Calculated properties

amorphous indium zinc oxide with an atomic In:Zn ratio of 1:2, O atom (neighbours Zn at 2.03 Å (which has 4 O), In at 2.09 Å (4 O), In at 2.11 Å (5 O); 2.53 Å from the defect) at an O vacancy holding one H (charge +1; as H on metal; the missing O was bonded to 2 In and 1 Zn; nearest metals Zn at 1.8 Å, In at 2.0 Å, In at 2.3 Å, In at 3.2 Å and Zn at 3.5 Å) by r²SCAN (remark: such values missed their lab check; a learned potential made the glass; the sign means little, as η is near 1) -> quadrupole coupling C_Q of ¹⁷O -5.44 MHz, field-gradient asymmetry η 0.93
anatase (titania), O-site N (NO), net spin 1 μB at charge +2 and 0 μB at charge +1, in a metastable form at charge +1 by DD-r²SCAN + one-dimensional multiphonon theory with HSE06 coupling (remark: one charge is never the lowest (negative U); it has rearranged away from the named sites; a lower electronic state was found; one vibration describes it poorly; other routes probably dominate; depends on where the coupling is taken; such values missed their lab check badly, and real capture can be far faster) -> direct multiphonon capture cross-section at 300 K (electron capture at charge +2) 1.3e-16 cm²
reaction N2* → 2 N* on Al/Cu-terminated η2-CuAl(001) (axes b < c < a) by optB88-vdW//rev-vdW-DF2 (remark: not checked against measurements) -> reaction energy (each species adsorbed separately) -0.84 eV
4H-silicon carbide, interstitial Mo ($\mathrm{Mo_{i}}$), 4H polytype, charge +3, spin 3/2, about C3v symmetry, nucleus: Si with 4 C at 1.87 to 1.88 Å, 3.97 Å from the atom with the most spin, mean of 3 alike by r²SCAN on HSE06 geometries (remark: the ground state is unsure; the isotropic part lacks core polarization) -> isotropic ²⁹Si hyperfine coupling a 4.97 MHz, axial ²⁹Si hyperfine coupling b (A∥ = a + 2b) 0.12 MHz
F on O's site in amorphous Ga-Zn oxide (Ga:Zn = 1:2), Fermi level at the conduction band minimum, against ½F2 and ½O2 by HISS (remark: a learned potential made the glass; not checked against measurements) -> standard deviation over sites of the formation energy (charge +1) 0.38 eV
I in place of one Ru atom 4.4 Å below the Ru(10-11) surface by BEEF-vdW on rescaled rev-vdW-DF2 geometries (remark: the same calculation in rev-vdW-DF2 missed its lab check on pure metals) -> substitution energy (I taken from gaseous HI minus ½ H2, Ru returned to solid Ru) 3.59 eV
Al$_3$Cu$_2$ [P-3m1, no. 164], randomly placed Al vacancies, 6.0 per 100 lattice sites, or 10% of the Al sites by PBEsol -> density 4.71 g/cm³, volume change from the perfect crystal with as many sites (uncertain by 0.5 points or more) -2.8 %
wurtzite aluminum nitride [P6$_3$mc, no. 186], Al-site B paired with N-site S (BAl–SN), charge -1, atom: S with 3 Al at 2.17 to 2.20 Å and 1 B at 2.72 Å, part of the defect by r²SCAN ΔSCF (remark: such values missed their lab check, which had only other elements) -> core-level S 2p binding-energy shift (relative to S on N's site at charge +1) -1.94 eV, initial-state part of the S 2p shift (relative to S on N's site at charge +1) -1.89 eV, final-state (screening) part of the S 2p shift (relative to S on N's site at charge +1) -0.05 eV
Rh(acac)(CO)2 adsorbed on Rh(211) precovered with 7.3 CO per nm², 1.78 nm² cell, acac: acetylacetonate by r²SCAN+rVV10//rev-vdW-DF2 (remark: the same calculation in rev-vdW-DF2 missed its lab check on clean surfaces; the slab's lower magnetic state isn't used) -> adsorption energy (negative if bound) -3.10 eV
β-silicon nitride [P6$_3$/m, no. 176], N-site P (PN), 6h N site, charge +1, 1 unpaired electron by r²SCAN + T-matrix (remark: not checked against measurements; the defect's scattering is probably a little low; a charged defect's resonance can depend on the cell's size; leaves out scattering by the defect's spin or reorientation; this method makes the pure crystal's conductivity far too high) -> lowest resonant phonon-scattering frequency (sharp or broad, from the scattering phase shifts) 3.0 THz
bare TiN(100), surface Ti atom (bonded to 5 N, and to Cl of the adsorbate; 0.1 Å below the adsorbate-free surface's top heavy atom; one of 3 alike) beside the adsorbed product of the step AlCl3 → AlCl2* + Cl*, coverage 0.86 per nm² by r²SCAN+rVV10 (remark: the product may have lower forms) -> shortest bond length Ti-N 2.05 Å, longest bond length Ti-N 2.20 Å, bond length Ti-Cl (to the adsorbate) 2.68 Å
amorphous 3:2:1 indium-gallium-zinc oxide, O atom (neighbours Zn at 2.09 Å (which has 4 O), In at 2.10 Å (7 O), In at 2.13 Å (5 O), In at 2.14 Å (6 O); 3.76 Å from the defect) at interstitial H (charge -1; as H on metal; nearest metals Zn at 1.7 Å, Zn at 1.8 Å, Ga at 3.1 Å, Zn at 3.1 Å and Ga at 3.2 Å) by HSE06 ΔSCF on r²SCAN geometries (remark: not checked against measurements; a learned potential made the glass; usually not the lowest form at this charge; without the cell's charged background, about 0.2 eV higher per unit of positive charge) -> core-level O 1s binding-energy shift (relative to its element's mean in the defect-free film) -0.80 eV
product complex of the gas-phase reaction Ru(C2H5)Cp(CO)2 + Si(OH)3(Si(OH)3) → Ru(Si(OH)3)Cp(CO)2 + Si(OH)3(CH2CH3), singlet; second reactant: a molecular model of an oxygen vacancy, which is an Si-Si bond; surface modeled: silica by ωB97X-D3(BJ) -> entropy at 298 K and 1 bar relative to the separated reactants -208.9 J/(mol K), total Hirshfeld charge on the first reactant's atoms 0.14 e
MoO2Br2 adsorbed on Si-terminated tetragonal MoSi2(112) precovered with 5.6 I per nm², 1.24 nm² cell by optB88-vdW//rev-vdW-DF2 (remark: the search may have missed a lower arrangement of the layer; a rough estimate, and no saddle) -> energy to press the molecule through the layer, relative to the gas 0.11 eV
cubic Y2O3 [Ia-3], Zr on Y's site next to interstitial H, charge -1, spin 1/2, on the Y site with 6 O at a mean 2.28 Å, about C1 symmetry, nucleus: Y with 6 O at 2.25 to 2.36 Å, 3.78 Å from the atom with the most spin by HSE06 -> net spin on the atom (in its Voronoi cell) 0.063 electrons, net s spin on the atom (in its PAW sphere) 0.001 electrons, net p spin on the atom (in its PAW sphere) 0.009 electrons, net d spin on the atom (in its PAW sphere) 0.031 electrons, net f spin on the atom (in its PAW sphere) 0.003 electrons
HfO2 [Pca21], Ta on Hf's site, charge -2, spin 1/2, about C1 symmetry, nucleus: O with 3 Hf at 2.05 to 2.49 Å and 1 Ta at 2.10 Å, 2.1 Å from the atom with the most spin by DD-PBE0 on HSE06 geometries (remark: this charge is never the stable one; the electron may be partly the host's own) -> isotropic ¹⁷O hyperfine coupling a 0.16 MHz, axial ¹⁷O hyperfine coupling b (A∥ = a + 2b) -4.76 MHz, quadrupole coupling eQVzz/h of ¹⁷O -1.33 MHz, net spin on the atom (in its Voronoi cell) 0.052 electrons